{"formula": "Mg2GeS4", "sg": "P-3m1, #164", "case": "lattice parameters set to Mg2SiS4 values", "xc": "r²SCAN", "directionally averaged hole effective mass (harmonic mean) [m0]": 2.128, "isotropic shear modulus μ (Hill approximation) [GPa]": 31.30, "polycrystalline Young's modulus (Hill) [GPa]": 80.84, "elastic constant C11 [GPa]": 93.46, "elastic constant C12 [GPa]": 45.84}
{"formula": "LuInCl2Br4", "sg": "C2", "xc": "SevenNet-l3i5+D3(BJ) (machine-learned potential)", "remark": "without LO-TO splitting", "top zone-centre optical mode [cm⁻¹]": 246}
{"formula": "CaSnAs2O8", "sg": "C2/m, #12", "xc": "vdW-DF-cx", "directionally averaged hole effective mass (harmonic mean) [m0]": 2.048}
{"formula": "tetragonal BaCu2S2", "case": "uniaxial [110] strain of -1.5%", "xc": "r²SCAN", "mean transverse strain ε_trans [%]": 0.547}
{"formula": "ordered In0.5Al0.5Ni", "sg": "P4/mmm, #123", "xc": "r2SCAN+rVV10", "atomic volume [Å^3/atom]": 13.3}
{"formula": "Zr2TiCo3Cu6", "sg": "Cmmm, #65", "xc": "HSE06", "computed E_gap [eV]": 0.00}
{"formula": "MoNi3Ag4", "sg": "R3m, #160", "xc": "PBEsol+DMFT", "largest screened d-shell local moment in the paramagnetic phase [μB]": 0.406, "highest instantaneous on-site magnetic moment of the d electrons [μB]": 1.808, "effective mass enhancement": 2.309}
{"formula": "TaW4Mo5", "sg": "P4/mmm, #123", "xc": "r²SCAN", "remark": "doubtful: the k-mesh, or the interpolation on it, may be too coarse", "electronic density of states near the Fermi level (within about 0.2 eV) [states/eV per atom]": 0.572}
{"formula": "Ti2CrIr2NiGa2", "sg": "P-4m2, #115", "xc": "PET-OMat-S (machine-learned potential)", "elastic constant C44 [GPa]": 104.5, "Poisson's ratio (Hill)": 0.358, "aggregate compressional wave velocity VP [km/s]": 4.968, "speed of sound (shear waves, polycrystal) [km/s]": 2.334, "Debye temperature from elastic constants [K]": 325.2}
{"formula": "HfTiPd2Ge4", "sg": "P4mm", "case": "on the lattice of HfTiNi2Ge4", "xc": "HSE06", "computed E_gap [eV]": 0.00}
{"formula": "KMnBiCl6", "sg": "P312, #149", "case": "treated as non-magnetic", "xc": "BEEF-vdW", "remark": "doubtful: it includes the strain energy of another functional's geometry", "energy relative to the FM-initialized state [meV per Mn atom]": 2860}
{"formula": "Ga2Se2S", "sg": "Cm, #8", "case": "lattice parameters set to Sb2Se2S values", "xc": "rev-vdW-DF2", "mean distance to the closest neighbouring atom [Å]": 2.486, "mean distance d_avg of the 6 nearest atoms from the Ga site [Å]": 2.836}